DFT results

ωB97X-D3(BJ) run on encounter complex for gas-phase conversion of ScH2Br and SiH4 into ScH3 and SiH3Br by ligand exchange, singlet finished: Si-Br internuclear distance for the bond formed in going from reactants to products = 4.62 Å, Si–Br Mayer BO (bond made in the reaction) = 0.00